Relaxed structures from a DFT study of the aqueous cleavage of the Si-O bond of Si(CH2CH2CF3)(CH3)2-OSiH3 (a cluster model of a silylated oxide or low-k film) by water (helped by H3PO4); 3 further explicit waters

They can include metastable forms and fragments. Learned potentials proposed many of the starting structures.

The reactants' complex (5 C, 3 F, 24 H, 9 O, 1 P and 2 Si atoms, singlet), relaxed in B3LYP-D4 in a continuum of water:
44
pbc="F F F"
C 3.863 -0.806 0.603
Si 2.236 -1.367 -0.097
C 2.305 -3.1 -0.772
C 1.628 -0.144 -1.378
C 0.311 -0.539 -2.053
C -0.256 0.541 -2.939
F -1.418 0.151 -3.535
F 0.577 0.897 -3.947
F -0.545 1.678 -2.265
O 1.118 -1.331 1.164
Si -0.058 -2.323 1.778
O -5.314 1.185 -0.311
O -1.739 0.358 0.758
P -2.162 1.681 1.487
O -3.619 1.82 1.742
O -1.347 1.651 2.83
O -1.652 2.897 0.628
O 1.182 1.112 2.421
O -3.296 -0.436 -1.132
O 0.93 3.166 0.604
H 4.637 -0.8 -0.181
H 3.786 0.212 1.017
H 4.195 -1.482 1.408
H 3.005 -3.144 -1.622
H 2.654 -3.812 -0.006
H 1.318 -3.435 -1.13
H 2.423 -0.012 -2.132
H 1.518 0.824 -0.863
H 0.434 -1.431 -2.686
H -0.472 -0.765 -1.315
H -0.673 -1.636 2.933
H 0.561 -3.593 2.232
H -1.077 -2.633 0.75
H -4.761 1.492 0.449
H -5.468 1.977 -0.848
H -2.322 0.056 -0.026
H -0.642 2.999 0.556
H -0.361 1.444 2.74
H 1.803 1.1 3.165
H 1.214 0.213 2.015
H -2.973 -0.211 -2.018
H -4.09 0.14 -0.978
H 1.193 2.429 1.203
H 1.354 2.976 -0.247

The products' complex (5 C, 3 F, 24 H, 9 O, 1 P and 2 Si atoms, singlet), relaxed in B3LYP-D4 in a continuum of water:
44
pbc="F F F"
C -0.913 3.437 -2.933
Si -1.373 1.84 -2.095
C -3.081 1.253 -2.533
C -0.083 0.532 -2.485
C -0.327 -0.811 -1.792
C 0.709 -1.86 -2.101
F 0.767 -2.181 -3.418
F 0.466 -3.02 -1.44
F 1.966 -1.486 -1.752
O 1.822 -2.6 2.611
Si 2.334 -3.867 1.675
O -1.416 2.088 -0.426
O -2.008 0.293 1.328
P -0.788 0.007 2.27
O -0.332 1.381 2.898
O 0.342 -0.691 1.577
O -1.426 -0.795 3.437
O 0.05 -2.468 4.673
O 2.376 0.754 0.437
O 0.779 2.83 0.991
H 0.076 3.788 -2.594
H -1.651 4.225 -2.714
H -0.869 3.301 -4.026
H -3.346 0.343 -1.97
H -3.833 2.027 -2.308
H -3.143 1.018 -3.608
H 0.903 0.938 -2.198
H -0.063 0.404 -3.581
H -0.327 -0.703 -0.698
H -1.296 -1.246 -2.08
H 3.167 -3.387 0.545
H 1.186 -4.637 1.133
H 3.14 -4.737 2.561
H -0.617 2.483 0.003
H -1.822 0.988 0.602
H 1.672 0.17 0.806
H 1.497 2.2 0.706
H 1.288 -1.87 2.184
H -0.816 -1.449 3.955
H 0.465 -2.086 5.462
H 2.434 0.511 -0.5
H 0.788 -2.624 4.032
H 1.189 3.698 1.121
H 0.113 2.008 2.246
